First-principles data

r²SCAN gives Zr3Pd4P4 [Immm, #71] an interband contribution to ε2 at 3 eV of 15 and an interband contribution to ε2 at 5 eV of 8.1.

r²SCAN gives RuIr3Ga4 [I4/mmm, #139] a formation energy from the elements of -0.47 eV atom⁻¹.

r2SCAN+rVV10 gives the 121Sb Mössbauer effect in Sr3ScSb3 [P21/c, #14] a mean IS (vs. InSb) of 1.30 mm/s.

r²SCAN predicts that Sc4SnC2S [P-6m2] has an interband contribution to ε2 at 3 eV of 8.7 and an interband contribution to ε2 at 5 eV of 8.4.

r²SCAN gives Ba2Rh4BiSb3 [P-4m2, #115] a number of 5p electrons per barium atom in filled states of 6.0, a normalized first moment of the occupied Ba 5p projected density of states about EF of -13.38 eV, a number of 4d electrons per rhodium atom in filled states of 8.6, a normalized first moment of the occupied Rh 4d projected density of states about EF of -2.25 eV, a number of 6s electrons per bismuth atom in filled states of 1.7 and a normalized first moment of the occupied Bi 6s projected density of states about EF of -11.27 eV.

r²SCAN predicts that TaVW14 [Cmmm] has a resistivity–mean free path product along the worst axis of 11.3 ×10⁻¹⁶ Ω m².

HSE06 predicts that Ni3TeO8 [P2] has a magnitude of the largest Ni magnetic moment within atomic spheres of 1.38 Bohr magnetons and a magnitude of the largest O magnetic moment within atomic spheres of 0.78 Bohr magnetons.

r²SCAN predicts that BaAu2As2 [C2/m, #12] has an unscreened Drude plasma energy of 2.09 eV, a minimum unscreened plasma energy over polarizations of 1.56 eV, a lowest bulk plasmon energy of 12.60 eV, an opaque-surface solar absorptance α_sol of 50 %, a daylight transmittance of a 10 nm film of 29 % and a width of the hyperbolic region of 0.00 eV.

r2SCAN+rVV10 gives GeI3Br4 [Amm2, #38] a real part ε1 of the complex permittivity for 633 nm light of 4.7 and an Im(ε) at 633 nm of 0.36.

r2SCAN+U predicts that Ni2CoSbO6 [P1, #1] has an average volume of nickel atoms by Bader partitioning of 8.8 Å^3, an average volume of cobalt atoms by Bader partitioning of 7.9 Å^3, an average volume of antimony atoms by Bader partitioning of 9.1 Å^3 and an average volume of oxygen atoms by Bader partitioning of 11.5 Å^3.

r²SCAN predicts that Nb3As [P42/n] has an orbital-resolved DOS at EF for Nb 4d (eV⁻¹ per Nb atom) of 0.69, an orbital-resolved DOS at EF for As 4s (eV⁻¹ per As atom) of 0.009 and an orbital-resolved DOS at EF for As 4p (eV⁻¹ per As atom) of 0.087.

r²SCAN predicts that MnRh4CuAl2 [P4/mmm, #123] has a resistivity–mean free path product along the worst axis of 13.8 ×10⁻¹⁶ Ω m².

r²SCAN gives Mn5Co3 [Cmmm] a CIE L* of 77, a CIELAB red-green coordinate a* of 2, a b* value of 0.00 and a chroma in the CIE L*a*b* colour space of 2.

r2SCAN+rVV10 predicts that ScAlSe3 [Ama2] has a pressure derivative of the band gap of -38.2 meV/GPa, a calculated hydrostatic deformation potential of the gap (dE_g/dlnV) of 0.76 eV, a calculated derivative of the smallest direct gap with respect to ln V of 0.76 eV and a B of 20.0 GPa.

r2SCAN+U predicts that CaLaAgFeO6 [Pc, #7] has an electron effective mass of 2.30 mₑ.

r2SCAN+U predicts that FePaTcO6 [P-31c, #163] has a minimum technetium–oxygen bond distance d_min of 2.01 Å, a minimum iron–oxygen bond distance d_min of 2.08 Å and a minimum protactinium–oxygen bond distance d_min of 2.18 Å.

r2SCAN+rVV10 gives struvite-type RbMgAsO4·6H2O a valence band effective density of states Nv at 300 K of 1.6e+21 cm^-3 and an energy spacing of the two uppermost valence bands of 0.00 eV.

r²SCAN predicts that Mg8Ag2Sn [Imm2] has an elastic modulus c11 of 81.6 GPa, an elastic modulus c12 of 31.5 GPa, an elastic modulus c13 of 40.5 GPa, an elastic modulus c22 of 70.0 GPa, an elastic modulus c23 of 40.3 GPa and an elastic modulus c33 of 65.1 GPa.

r²SCAN gives Y2CoNiSi4 [Amm2, #38] a wavelength of the reflectance dip of 690 nm and a reflectivity at the dip wavelength of 43 %.

r²SCAN gives AgMg(CO3)2 [P-1, #2] an average volume per atom of 10.4 Å³/atom.

r2SCAN shifted to the HSE06 gap gives CsLiY2O4 [Cmcm, #63] a n(0) of 1.89, an ε_inf of 3.55, a RI at 589 nm of 1.92, a static electronic birefringence of 0.030, a birefringence at 589 nm of 0.033 and an Abbe number Vd of 42.

r²SCAN predicts that Rb2TiF8 [C2/m, #12] has an average QTAIM charge of Rb of 0.93 e, an average QTAIM charge of Ti of 2.53 e and an average QTAIM charge of F of -0.55 e.

r²SCAN gives SrPd4In6 [I-42m, #121] a R(450 nm) of 58 %, a R(550 nm) of 61 %, a R(633 nm) of 56 % and a R(650 nm) of 55 %.

r2SCAN+rVV10 predicts that SbCNS3F6 [P-1, #2] has a minimum carbon–nitrogen bond distance d_min of 1.29 Å, a minimum nitrogen–sulfur bond distance d_min of 1.59 Å, a minimum carbon–sulfur bond distance d_min of 1.75 Å, a minimum antimony–fluorine bond distance d_min of 1.88 Å and a smallest sulfur–sulfur separation d_min of 2.03 Å.